Simulation summary

Crystal  Symmetry  Case  experimental value  Theory  Remark  Result
CaZnO$_{2}$  R-3m, #166  -  -  rigid-ion Morse (force field)  without LO-TO splitting  highest optical phonon frequency at Γ 636 cm-1
GaAlN2  Pmn21  -3% biaxial strain in the (100) plane  -  MACE-MPA-0 (machine-learned potential)  -  total energy per atom referenced to zero strain 21.67 meV atom⁻¹; mean in-plane normal stress in the tension-positive convention -10.17 GPa
VTi$_{3}$Si$_{2}$Ge$_{2}$  Pm, #6  (010) biaxial strain, ε = +2.4%  -  r²SCAN  -  longest Ge–neighbour distance in the first coordination sphere 3.032 Å; strain perpendicular to the (010) plane -1.859 %
BaSrMn$_{2}$O$_{6}$  P-6m2, #187  AFM, alternating (0001) planes  -  MS2  -  calculated energy gap 2.81 eV
BaSnS$_{2}$  R-3m, #166  lattice parameters set to PbSnS$_{2}$ values  -  PET-OMat-S (machine-learned potential)  -  G$_{H}$ 23.84 GPa; Hill-averaged Young's modulus 65.12 GPa; C11 110.3 GPa; C12 50.89 GPa; C13 78.13 GPa; C33 96.70 GPa
rock-salt PbTe  Fm-3m, #225  external pressure of 2 GPa  PbTe (rock-salt, Fm-3m) at ambient pressure: band gap 0.3 eV  r²SCAN  -  calculated energy gap 0.94 eV
YLuO$_{3}$  P3m1, #156  (0001) biaxial strain, ε = -1%  -  PET-OMAD-S (machine-learned potential)  -  average volume per atom 12.8 Å³/atom
ordered GeS$_{0.25}$Se$_{0.75}$  Pm, #6  (001) biaxial strain, ε = -1%  -  LDA  -  total energy per atom referenced to zero strain 1.617 meV atom⁻¹; mean in-plane normal stress in the tension-positive convention -1.239 GPa
monoclinic Li2ZrO3  C2/c  -1% biaxial strain in the (001) plane  -  MACE-MPA-0 (machine-learned potential)  -  total energy per atom referenced to zero strain 1.467 meV atom⁻¹; mean in-plane normal stress in the tension-positive convention -2.278 GPa
Y$_{3}$Sc$_{3}$InN$_{7}$  R3m, #160  uniaxial strain ε = +3% along [0001]  -  GGA-PBE  -  mean transverse normal strain -0.516 %
ScInGaAlN$_{4}$  P1, #1  ordered P1 structure with 67% unlike-atom pairs  -  GGA-PBE  -  enthalpy of formation -0.80 eV/atom
SnSO$_{4}$  Pnma, #62  -  formation enthalpy -887 kJ/mol  MACE-MPA-0 (machine-learned potential)  -  enthalpy of formation -1.55 eV/atom